formula; symmetry; system; method; remark; result; measured
HgZn2Se2Te(11-20) slab; P3m1, trigonal; thickness t = 4.2 Å; PBEsol; -; calculated band gap 1.84 eV; -
CaRh3Sn2; P6mm, hexagonal; -; r²SCAN+SOC; -; density of states within about 0.4 eV of the Fermi level 0.475 states/eV per atom; -
ZrCuGe; Pnma, orthorhombic; -; LDA; -; density of states within about 0.4 eV of the Fermi level 0.448 states/eV per atom; -
TiRu5Al4(110) slab; P4/mmm, tetragonal; thickness t = 8.5 Å; HSE06; -; work function 4.77 eV; -
MgSn2ZnO4; Pm; -; r²SCAN+D3(BJ); -; "lattice constant a 4.094 Å; lattice constant b 4.027 Å; lattice constant c 6.918 Å"; -
InGa3AlP3As2; C222, orthorhombic; -; SG4; -; "hole mass (harmonic mean over directions) 0.202 m_e; energy of mixing from In4AlP3As2 and Ga4AlP3As2 in the I-4m2 structure 9.564 meV/atom"; -
Rb4K2Fe2O5; Cm; Ni substituting for Fe (site 1 of 2), 1 in 4; LDA+U; -; "net spin moment of the cell 2 μB; largest spin moment on one atom 3.554 μB"; -
YbRh2Si2 (YRS); I4/mmm, tetragonal; point defect Si_{Rh}^×, 25-atom supercell; MS2; -; density of states within about 0.4 eV of the Fermi level 0.389 states/eV per atom; -
HfNi2Te3; C2/m; -; PET-OMat-S (machine-learned potential); -; lowest optical phonon at the zone centre (negative if imaginary) 45.02 cm⁻¹; -
Re2S3Se; P-1; -; LDA; -; hole mass (harmonic mean over directions) 1.154 m_e; -
Ba3LaMg10Si6; I4mm, tetragonal; -; r2SCAN; -; energy of formation -0.33 eV/atom; -
ZrNi3Ge2Si2; Pm, monoclinic; point defect V_{Si}^× (10-fold site), 32-atom supercell; PBEsol; doubtful: a label or description may not fit the structure that was computed; density of states within about 0.4 eV of the Fermi level 0.497 states/eV per atom; -
Ca2Cu4ZnGe3; P-4m2; neutral Ge vacancy (5-fold site), 30-atom cell, from the pure elements; r2SCAN; -; defect formation energy 1.87 eV; -
reidite (ZrSiO4); I41/a; Sb substituting for Zr, 1 in 4; BLYP; doubtful: it includes the strain energy of another functional's geometry; substitution energy 8.35 eV; -
Ca2NbN3; C2/c; -; vdW-DF3-opt2; -; hole mass (harmonic mean over directions) 0.581 m_e; -
B3 aluminium phosphide; -; -; optB88-vdW; -; bulk modulus 80 GPa; bulk modulus 95 GPa
ScNiCu; Cmcm; (100) surface, 5.9 Å film; HSE06; -; calculated band gap 0.00 eV; -
SrZrTeO6; P312; neutral O vacancy, 27-atom cell, from the pure elements; LDA; doubtful: it includes the strain energy of another functional's geometry; defect formation energy 3.46 eV; -
LaRuSi2; P21/m; (010) surface, 8.2 Å film; vdW-DF2; -; work function 3.92 eV; -
Zr4Sb2AsP; P-3m1, trigonal; -; r²SCAN+SOC; -; density of states within about 0.4 eV of the Fermi level 0.307 states/eV per atom; -
Sn2Si5; C2/m, monoclinic; -; r2SCAN; -; "lattice constant a 7.061 Å; lattice constant b 4.077 Å; lattice constant c 23.49 Å"; -
TiNbO4; Cm; neutral O vacancy (site 7 of 9), 36-atom cell; HSE12; doubtful: the run may have ended in a false, metastable or unconverged electronic or spin state; density of states within about 0.4 eV of the Fermi level 0.226 states/eV per atom; -
AgBrCl; -; sheet; r2SCAN; doubtful; work function 6.51 eV; -
Mg2Al2S2Se3; -; neutral Se vacancy (6-fold site) in a sheet, 36-atom cell; LDA; -; electron affinity 3.28 eV; -
B5PAs3Sb; R3m; neutral B vacancy (next to 1 As and 3 Sb), 40-atom cell; revTPSS; -; calculated gap between filled and empty levels 0.000 eV; -
Bi2Pd(110) slab; Fm-3m, cubic; thickness t = 11.9 Å; r²SCAN+SOC; -; surface energy 0.44 J/m2; -
ordered PbS0.2Te0.8; C2/m, monoclinic; -; PBEsol; doubtful; hole mass (harmonic mean over directions) 0.116 m_e; -
In2NP; P3m1, trigonal; point defect V_{P}^× (site 1 of 2), 32-atom host supercell, chemical potentials taken from the elemental phases; PBEsol; -; defect formation energy 0.94 eV; -
TaMo2N3(10-10) slab; P-31m, trigonal; thickness t = 4.3 Å; r2SCAN; -; calculated band gap 0.00 eV; -
K2AgAuSeS; Cm; -; r2SCAN; -; "hole mass (harmonic mean over directions) 0.370 m_e; shear modulus (Hill average) 17.95 GPa; Young's modulus (Hill average) 44.02 GPa; energy of mixing from K2AgAuS2 and K2AgAuSe2 in the P-6m2 structure 3.806 meV/atom; Poisson's ratio (Hill average) 0.226; longitudinal speed of sound in a polycrystal 3.123 km/s"; -
La8N2P4BiSb; Amm2, orthorhombic; -; MACE-MPA-0 (machine-learned potential); -; "highest zone-centre vibration of the computed cell 397.3 cm⁻¹; energy of mixing from La4NP2Bi and La4NP2Sb in the Cmcm structure 0.197 meV/atom"; -
Ga6Al2N5As3; P1, triclinic; point defect Ga_{Al}^× (next to 4 N), 32-atom host supercell, chemical potentials taken from the elemental phases; SOGGA; doubtful: it includes the strain energy of another functional's geometry; defect formation energy 1.26 eV; -